Calculated properties

GaCu2Y3(11-20) surface in P-3m1 by r2SCAN+rVV10 -> surface formation energy 1.31 J/m2
Bi24V2O41 in P222, neutral O vacancy, O-rich by r2SCAN -> E_f 2.94 eV
AuCu3-type In3Y(2 2 1) surface in Pm-3m by r2SCAN -> surface formation energy 0.84 J/m2
AlV2N in P63/mmc by r2SCAN -> site magnetic moment (max.) 0.72 Bohr magnetons, μ0M 0.00 T, magnitude of the spin polarization at the Fermi level 0.00 %, energy gain of the FM state over the most stable alternative spin configuration -14 meV per magnetic atom
NiVTe2 in Pmna, double counting: fixed, kelvin: 600 by r2SCAN+DMFT at 600 K with a fixed double counting, paramagnetic -> DMFT spectral gap in the paramagnetic state 0.0 eV, largest long-time local moment (z component, paramagnetic DMFT) 0.72 Bohr magnetons
triclinic WO3 in P-1, V on W's site by r2SCAN, against HSE06's band edges -> donor ionization energy ΔED from the conduction band edge 1.78 eV, EA − EV 1.19 eV, trap depth of the deepest defect level, relative to the nearest band edge 1.19 eV
hexagonal thulium manganite in P63cm by r2SCAN (remark: 4f moments left out; the magnetic order is undecided) -> site magnetic moment (max.) 3.16 Bohr magnetons, μ0M 0.26 T, energy gain of the FM state over the most stable alternative spin configuration -55 meV per magnetic atom
Bi4Pd8La3 in Fm-3m by r2SCAN -> volume per atom 21.8 Å3/atom